{"formula": "HfNCl/GaSe heterobilayer", "xc": "r2SCAN+rVV10 with HSE06 band edges", "remark": "this method failed a lab check: barrier for holes", "valence band offset Ev(GaSe) − Ev(HfNCl) [eV]": 1.14}
{"formula": "WTe2/MoSi2N4 heterobilayer", "xc": "r2SCAN+rVV10 with HSE06 band edges", "remark": "this method failed a lab check: barrier for holes", "valence band offset Ev(MoSi2N4) − Ev(WTe2) [eV]": -1.31}